First-principles data

Al$_{4}$Ag$_{3}$ (space group R3), Al$_\text{i}^{0}$ defect, 28-atom cell | r²SCAN+SOC | density of states within about 0.4 eV of the Fermi level: 0.311 states/eV per atom
WZrC$_{2}$ (space group P3) | r²SCAN+SOC | density of states within about 0.4 eV of the Fermi level: 0.400 states/eV per atom